Within optB86b-vdW, HgSbF3 (R3m) is found to have a volume per atom of 21.4 Å³ per atom.

Within r²SCAN, of the electrons alone, at long wavelengths, PbFCl-type ZrOS is found to have an index of refraction of 3.038 and a birefringence of 0.084.

Zn$_2$SiSe$_4$ (#82) was studied in r²SCAN, where its net spin moment equals 0.00 Bohr magnetons per atom.

Within DD-r²SCANH with spin-orbit coupling, InTeI (P21/c) is found to have a DD-r2SCANH minimum direct gap minus fundamental gap of 0.00 eV.

TiMoO2(PO4)2 (P4/n) was studied in r²SCAN+rVV10, where its bulk modulus B$_0$ equals 56 GPa.

Within optB86b-vdW, Ca$_3$Cu$_2$S$_2$F$_4$ (#166) is found to have a density ρ of 3.86 g cm⁻³ and an energy above the convex hull of competing phases of 26 meV atom⁻¹.

TlSeH (#11) was studied in G0W0@r²SCAN (with r²SCAN's spin-orbit coupling added), where its computed smallest direct gap from G0W0 with spin-orbit coupling equals 1.85 eV and its computed direct QP gap minus fundamental QP gap (G_0W_0, SOC included) equals 0.00 eV.

Within r²SCAN, BiTh$_2$O$_2$ (bismuth thorium oxide) (#139) is found to have a net spin moment of 0.20 Bohr magnetons per atom.

Within r²SCAN, BaGa$_2$PH$_2$ (#8) is found to have a computed bandgap of 1.26 eV.

Cd$_3$AsSeCl (#8) was studied in r²SCAN, where its electron effective mass equals 0.12 mₑ.

Within r²SCAN+rVV10, Mg(ClO$_2$)$_2$ (#15) is found to have a static ε$_r$ of 5.1.

Within r²SCAN, ThSiO$_4$ (#141) is found to have a density ρ of 6.65 g cm⁻³, an energy above the convex hull of competing phases of -19 meV atom⁻¹ and an energy of cohesion of 7.29 eV per atom. Experimentally, it has a density of 6.669 g/cm³ (thorite, 298 K).

Within HSE, KNa$_2$Nb$_2$O$_2$(PO$_4$)$_3$ (#15) is found to have a computed direct band gap of 3.87 eV.

ZnTe$_2$O$_5$ (#60) was studied in r²SCAN, where its volume per atom equals 14.7 Å³ per atom.

PbSn(PO$_4$)$_2$ (#148) was studied in GGA-PBEsol, where its net spin moment equals 0.00 Bohr magnetons per atom.

Within a learned potential, at 300 K with vibrations, on a structure that the potential relaxed and DFT didn't, Zr$_3$Ti$_2$Ir$_3$H (zirconium titanium iridium hydride) (#193) is found to have a vibrationally corrected equilibrium volume at room temperature (machine learning interatomic potential) of 15.89 Å³ per atom.

BaMgS$_2$ (barium magnesium sulfide) (#36) was studied in a learned potential, harmonic, on a structure that the potential relaxed and DFT didn't, where its frequency of the softest zone-centre optic mode with a machine-learning interatomic potential (negative when imaginary) equals 64 cm-1, its ω$_{max}$(Γ) (MLIP, no LO-TO splitting) equals 412 cm-1, its minimum phonon frequency over cell-doubling q-points with a machine-learned interatomic potential (negative values denote imaginary frequencies) equals 20 cm-1, its most negative phonon frequency (MLIP, 0 if no imaginary modes) equals 0 cm-1, its maximum phonon frequency (machine-learning potential) equals 452 cm-1 and its mean phonon frequency ⟨ω⟩ (MLIP) equals 194 cm-1.

Within r²SCAN, LaNi4Al (P-6m2) is found to have a net spin moment of 0.00 Bohr magnetons per atom.

Within r²SCAN+rVV10, CsSnIBr$_2$ (#26) is found to have a density ρ of 4.44 g cm⁻³ and an energy of cohesion of 2.99 eV per atom.

Within r²SCAN+rVV10, averaged at 300 K, InAlS3 (Cmc21) is found to have an average effective mass of holes of 1.34 mₑ.

the potassium gold chloride KAuCl3 (I4/m) was studied in r²SCAN+rVV10 with independent particles and HSE06's gap, where its electronic contribution to the relative permittivity at the independent-particle level equals 10.93 and its polarization anisotropy of the absorption onset equals 0.63 eV.

Cs$_2$BiH (cesium bismuth hydride) (#62) was studied in r²SCAN, where its volume per atom equals 44.2 Å³ per atom.

Within GGA-PBEsol, Li3Sc3Ge2As (P-62m) is found to have a density ρ of 4.09 g cm⁻³ and a N(E$_F$) of 0.74 per eV per atom.

CuHgSe2 (P-4m2) was studied in r²SCAN, where its volume per atom equals 24.3 Å³ per atom.